Computed values

When Mo1 Nb1 W1 (I4mm) is calculated with r2SCAN meta-GGA, the nearest-neighbour W–Mo distance is 2.73 Å and the nearest-neighbour Nb–Mo distance is 2.79 Å.

We ran r2SCAN meta-GGA on Tb3YN4 (Cmmm) and found that its nearest-neighbour Tb–N distance is 2.46 Å and its nearest-neighbour Y–N distance is 2.46 Å.

When Al1 Ga1 Mg2 Zr2 (P6̄m2) is calculated with r2SCAN meta-GGA, the nearest-neighbour Mg–Al distance is 2.66 Å, the nearest-neighbour Mg–Ga distance is 2.66 Å and the nearest-neighbour Zr–Al distance is 3.08 Å.

We ran r2SCAN+U on Li2 O10 Si3 V3 (C2/c) and found that its nearest-neighbour Si–O distance is 1.60 Å, its nearest-neighbour Li–O distance is 1.93 Å and its nearest-neighbour V–O distance is 2.11 Å.

When PbCm₂Br₂ (P3̄m1) is calculated with r2SCAN+rVV10, the d_NN(Cm–Br) is 3.03 Å and the Pb–Cm nearest-neighbor distance is 3.11 Å.

When Ti5Ni4P4 (I4/m) is calculated with r2SCAN meta-GGA, the nearest-neighbour Ni–P distance is 2.23 Å and the nearest-neighbour Ti–P distance is 2.52 Å.

When Au1 B5 Rh8 (C2/m) is calculated with r2SCAN meta-GGA, the nearest-neighbour Rh–B distance is 2.04 Å and the nearest-neighbour Rh–Au distance is 2.81 Å.

We ran r2SCAN+U on Ba1 Fe1 O6 Po1 (C2) and found that its nearest-neighbour Fe–O distance is 1.87 Å, its nearest-neighbour Po–O distance is 2.00 Å and its nearest-neighbour Ba–O distance is 2.70 Å.

When Ba1 P4 Te2 (Pnma) is calculated with r2SCAN+rVV10, the P–P nearest-neighbor distance is 2.21 Å, the nearest-neighbour P–Te distance is 2.47 Å and the nearest-neighbour Ba–P distance is 3.27 Å.

When Na2Eu2Ti3O10 (I4/mmm) is calculated with r2SCAN meta-GGA, the nearest-neighbour Ti–O distance is 1.74 Å, the nearest-neighbour Na–O distance is 2.27 Å and the nearest-neighbour Eu–O distance is 2.49 Å.

When Ag5 Ba2 Ga5 (Amm2) is calculated with r2SCAN meta-GGA, the nearest-neighbour Ag–Ga distance is 2.63 Å and the nearest-neighbour Ba–Ag distance is 3.43 Å.

When Ba4 Br2 Pd1 Se1 (P2/m) is calculated with r2SCAN+rVV10, the nearest-neighbour Ba–Pd distance is 3.13 Å, the nearest-neighbour Ba–Se distance is 3.24 Å and the nearest-neighbour Ba–Br distance is 3.39 Å.

When Au3 Ti2 Zr3 (P6₃/mcm) is calculated with r2SCAN meta-GGA, the Ti–Ti nearest-neighbor distance is 2.56 Å, the nearest-neighbour Ti–Au distance is 2.84 Å and the nearest-neighbour Zr–Au distance is 2.87 Å.

We ran r2SCAN meta-GGA on Au2 Ca1 Y2 (P4/mbm) and found that its nearest-neighbour Y–Au distance is 3.07 Å and its nearest-neighbour Ca–Au distance is 3.18 Å.

We ran r2SCAN meta-GGA on Ti6CO3N2 (C2/m) and found that its nearest-neighbour Ti–C distance is 2.06 Å, its nearest-neighbour Ti–N distance is 2.06 Å and its nearest-neighbour Ti–O distance is 2.21 Å.

We ran r2SCAN meta-GGA on Ga17 In2 (R3̄m) and found that its Ga–Ga nearest-neighbor distance is 2.55 Å and its nearest-neighbour In–Ga distance is 3.10 Å.

When Rb3Li2PuBr9 (P-3m1) is calculated with r2SCAN+U, the nearest-neighbour Li–Br distance is 2.48 Å, the nearest-neighbour Pu–Br distance is 2.76 Å and the nearest-neighbour Rb–Br distance is 3.55 Å.

When Fe4 Mo5 Na1 O20 (P1̄) is calculated with r2SCAN+U, the nearest-neighbour Mo–O distance is 1.72 Å, the nearest-neighbour Fe–O distance is 1.95 Å and the nearest-neighbour Na–O distance is 2.24 Å.

We ran r2SCAN+rVV10 on Se3 Sn1 Ti1 (Pnma) and found that its nearest-neighbour Ti–Se distance is 2.55 Å and its nearest-neighbour Sn–Se distance is 2.70 Å.

When LaSc2Ni9 (P63/mmc) is calculated with r2SCAN meta-GGA, the Ni–Ni nearest-neighbor distance is 2.38 Å, the nearest-neighbour Sc–Ni distance is 2.78 Å and the nearest-neighbour La–Ni distance is 2.82 Å.

When Ir3Zn8 (C2/m) is calculated with r2SCAN meta-GGA, the nearest-neighbour Ir–Zn distance is 2.56 Å and the Zn–Zn nearest-neighbor distance is 2.60 Å.

We ran r2SCAN meta-GGA on Ag1 Pd5 Se1 (P4/mmm) and found that its nearest-neighbour Pd–Se distance is 2.53 Å and its nearest-neighbour Pd–Ag distance is 2.83 Å.

When Cl4 Fe1 Li2 (Cmmm) is calculated with r2SCAN+U, the nearest-neighbour Fe–Cl distance is 2.45 Å and the nearest-neighbour Li–Cl distance is 2.54 Å.

When NiAu5In4 (C2/m) is calculated with r2SCAN meta-GGA, the nearest-neighbour Ni–In distance is 2.65 Å, the nearest-neighbour Ni–Au distance is 2.71 Å and the Au–Au nearest-neighbor distance is 2.72 Å.

We ran r2SCAN meta-GGA on Ag1 Cu1 Sr1 (P6̄m2) and found that its nearest-neighbour Cu–Ag distance is 2.60 Å and its nearest-neighbour Sr–Cu distance is 3.33 Å.

When Li4 Ni1 O6 Sb1 (C2) is calculated with r2SCAN+U, the nearest-neighbour Ni–O distance is 1.88 Å, the nearest-neighbour Sb–O distance is 1.97 Å and the nearest-neighbour Li–O distance is 2.02 Å.

We ran r2SCAN+rVV10 on Ac1 I6 In2 K1 (R3) and found that its nearest-neighbour Ac–I distance is 3.25 Å, its nearest-neighbour In–I distance is 3.43 Å and its nearest-neighbour K–I distance is 3.43 Å.

We ran r2SCAN+rVV10 on Br8 Na1 Np1 Tl2 (P2/m) and found that its nearest-neighbour Np–Br distance is 2.75 Å, its nearest-neighbour Na–Br distance is 2.89 Å and its nearest-neighbour Tl–Br distance is 2.94 Å.

When As1 O12 Pu3 Rb2 (P1̄) is calculated with r2SCAN+U, the nearest-neighbour As–O distance is 1.79 Å, the nearest-neighbour Pu–O distance is 1.90 Å and the nearest-neighbour Rb–O distance is 3.13 Å.

When Pa1 Pd1 S3 (P2₁/c) is calculated with r2SCAN meta-GGA, the nearest-neighbour Pd–S distance is 2.34 Å and the nearest-neighbour Pa–S distance is 2.62 Å.

We ran r2SCAN+rVV10 on RbScGeS3 (P21/m) and found that its nearest-neighbour Ge–S distance is 2.30 Å, its nearest-neighbour Sc–S distance is 2.53 Å and its nearest-neighbour Rb–S distance is 3.29 Å.

When Co4 Y1 Zr1 (F4̄3m) is calculated with r2SCAN meta-GGA, the Co–Co nearest-neighbor distance is 2.48 Å, the nearest-neighbour Y–Co distance is 2.92 Å and the nearest-neighbour Zr–Co distance is 2.92 Å.